Computed values

| Crystal | System | Functional | Remark | Long-range migration enthalpy Em from the ground-state site, q = +2 [eV] |
|---|---|---|---|---|
| low-density amorphous InGaZnO4 (4.75 g/cm³) with an O vacancy | 168-atom sample no. 7 | HSE06 (relaxed in HSE06) | a learned potential made the glass; not checked against measurements | 1.62 |